Calculated properties

HSE06 gives a gold dopant on an iridium site (site 1 of 2) in hexagonal Ru3Ir2 [P-6m2, No. 187] (doped with 25% gold) a DOS near EF (about ±0.4 eV) of 0.700 states/eV per atom.